{"compound": "Bi3SbTe6", "space_group": "Cm, no. 8", "method": "HISS", "remark": "doubtful: it includes the strain energy of another functional's geometry", "energy of mixing from Sb2Te3 and Bi2Te3 in the P-3m1 structure [meV/atom]": 0.552}